Computed values

crystal & case & theory & remark & result \\
\hline
dangling bond on a Si atom bonded to three N, with S added, near the interface of SiO2 on Si3N4 & d_int = 6.8 Å (in a-Si3N4, from interface #1) & HSE06 & one site in one model; the passivant also bonds to other atoms; this method missed its lab check & isotropic HFCC (14N) of the atom with the largest spin population, charge state -2 75.2 MHz \\
oxygen-vacancy–nitrogen complex near the interface of Al2O3-capped GaN(0001) & 1.1 Å inside the a-Al2O3 layer, measured from interface 2 with the N-face (000-1) of GaN & HSE06 & one site in one model; this method missed its lab check & isotropic HFCC (14N) of the atom with the largest spin population, charge state 0 26.5 MHz \\
O vacancy with added N near the amorphous Al2O3/amorphous InGaZnO4 interface & d_int = 2.0 Å (in a-Al2O3, from interface #2) & HSE06 & one site in one model; the passivant doesn't stay bonded at the defect; its depth differs with its charge; this method missed its lab check & isotropic HFCC (14N) of the atom with the largest spin population, charge state +4 42.1 MHz \\
N substituting for the Si of a Si dangling bond with three C back-bonds near the interface of Al2O3 on 4H-SiC(0001) & 0.9 Å from the Al2O3/4H-SiC(0001) Si-face interface (interface 1), on the 4H-SiC side & HSE06 & one site in one model; this method missed its lab check & isotropic HFCC (14N) of the atom with the largest spin population, charge state +1 49.9 MHz \\
N on O's site near the interface of amorphous Al2O3 on amorphous InGa3Zn2O8 & 5.2 Å into the amorphous Al2O3 from interface 1, at a site bonded to 4 Al & HSE06 & one site in one model; this method missed its lab check & isotropic HFCC (14N) of the atom with the largest spin population, charge state 0 25.6 MHz \\